First-principles data

Crystal & Theory & Remark & Shortest adatom–Ru bond length at the saddle point of the hop with the lowest activation energy [Å] & Perpendicular height at the transition state for the most favourable hop, referenced to the clean surface's highest atom [Å] & Bader charge at the saddle point for the most favorable hop [e] & Adatom spin moment magnitude (Hirshfeld) at the lowest-barrier hopping saddle point [Bohr magnetons] \\
\hline
single Ru adatom on Ru(0001) with a 3:1 Ru:Ge mixed surface layer & PBEsol & the added element's arrangement is assumed & 2.28 & 1.51 & -0.08 & 0.00 \\